Q: What does rev-vdW-DF2//r2SCAN+rVV10 give for the reaction O-VO(OiPr)2* + H → O-VO(OiPr)(OCMe2)* + H2 (hydrogen abstraction by a radical; following O-H* + VO(OiPr)3 → O-VO(OiPr)2* + iPrOH; the grafted V is bonded to one O of the surface) on α-cristobalite SiO2(101) with 4.9 single Si-OH groups per nm² (1.63 nm² cell) (remark: not checked against measurements)?
A: The transition-state energy relative to the adsorbed state is -0.03 eV, the transition-state energy relative to the separated reactants is -0.09 eV, the E_a,rev (from adsorbed products) is 1.14 eV and the effective energy barrier including the desorption step (largest climb from any state to any later state) is 0.05 eV.